PET-OMat-S (machine-learned potential) predicts that Ti₆GaSi [#200] has a shear modulus (VRH average) of 53.14 GPa, an aggregate Young's modulus Y (VRH) of 138.1 GPa, a single-crystal elastic constant C11 of 204.0 GPa, a single-crystal elastic constant C12 of 69.97 GPa, a single-crystal elastic constant C44 of 45.48 GPa and a Poisson's ratio νH in the Hill approximation of 0.299.

DFT-PBEsol predicts that Sc2Sn2O7 [C2/m] has a shear modulus (VRH average) of 39.45 GPa, an aggregate Young's modulus Y (VRH) of 106.4 GPa, a Γ-point frequency of the computational cell's topmost phonon branch of 943.1 cm-1, a Poisson's ratio νH in the Hill approximation of 0.349, an isotropic aggregate VP of 6.059 km s⁻¹ and a transverse elastic wave velocity in the polycrystal of 2.920 km s⁻¹.

rVV10 predicts that CaSnCl₄ [#12] has a shear modulus (VRH average) of 9.36 GPa, an aggregate Young's modulus Y (VRH) of 24.25 GPa and a Poisson's ratio νH in the Hill approximation of 0.295.

hybrid DFT (HSE06) predicts that Ni₄In₇Sn [#215] has a shear modulus (VRH average) of 36.82 GPa, an aggregate Young's modulus Y (VRH) of 97.10 GPa, a Γ-point frequency of the computational cell's topmost phonon branch of 192.9 cm-1, a Poisson's ratio νH in the Hill approximation of 0.318, an isotropic aggregate VP of 4.111 km s⁻¹ and a transverse elastic wave velocity in the polycrystal of 2.122 km s⁻¹.

PET-MAD-S 1.6 (machine-learned potential) predicts that MgZn5S4Te2 [Cm] has a shear modulus (VRH average) of 27.59 GPa, an aggregate Young's modulus Y (VRH) of 71.91 GPa, a Poisson's ratio νH in the Hill approximation of 0.303, an isotropic aggregate VP of 4.696 km s⁻¹, a transverse elastic wave velocity in the polycrystal of 2.496 km s⁻¹ and an elastic-constant Debye temperature TD of 292.2 K.

DFT-PBEsol gives scheelite SrWO₄ [#88] a shear modulus (VRH average) of 31.87 GPa, an aggregate Young's modulus Y (VRH) of 83.26 GPa, a single-crystal elastic constant C11 of 119.8 GPa, a single-crystal elastic constant C12 of 64.63 GPa, a single-crystal elastic constant C13 of 44.22 GPa and a single-crystal elastic constant C33 of 104.6 GPa.

PET-OMat-S (machine-learned potential) predicts that WRh₆Sn [#123] has a shear modulus (VRH average) of 112.0 GPa, an aggregate Young's modulus Y (VRH) of 287.3 GPa, a single-crystal elastic constant C11 of 344.0 GPa, a single-crystal elastic constant C12 of 161.5 GPa, a single-crystal elastic constant C13 of 163.4 GPa and a single-crystal elastic constant C33 of 317.0 GPa.

PET-OMat-S (machine-learned potential) predicts that Pb₇Ge₄Si [#156] has a shear modulus (VRH average) of 7.55 GPa, an aggregate Young's modulus Y (VRH) of 21.09 GPa, a single-crystal elastic constant C11 of 40.73 GPa, a single-crystal elastic constant C12 of 25.41 GPa, a single-crystal elastic constant C13 of 29.71 GPa and a single-crystal elastic constant C33 of 64.83 GPa.